Computed values

Compound  Symmetry  Case  Theory  Remark  Result
Al2B3N4Sb  Imm2  -  r2SCAN  -  V/N 10.7 Å^3/atom
Ag2HgGeTeS3  Cm  -  HSE06  -  V/N 25.3 Å^3/atom
WNi3Zn2  P4/mmm  -  r²SCAN+rVV10  -  mean density of states in a window of roughly ±0.2 eV centred on E_F 0.509 states/eV per atom
Hf₂Pt₃  #139  -  HSE06  without LO-TO splitting  highest Γ-point phonon frequency 176 cm⁻¹
ScCuCoGa  #216  -  LAK  doubtful: a missing or small moment may come from starting with too little spin, or none  mean density of states in a window of roughly ±0.2 eV centred on E_F 0.770 states/eV per atom; average Fermi velocity 3.575 10⁵ m/s
SrPt₂Zn₃  #191  -  TM  -  mean density of states in a window of roughly ±0.2 eV centred on E_F 0.351 states/eV per atom
CdHg3STe3  Amm2  -0.8% biaxial strain in the (001) plane  PBEsol  -  strain energy per atom 0.506 meV/atom; avg. in-plane stress (+ = tension) -0.319 GPa
ordered W₀.₇₅Mo₀.₂₅S₀.₇₅Se₁.₂₅  #156  pressurized to 1.5 GPa  r²SCAN+D3(BJ)  -  V/N 18.9 Å^3/atom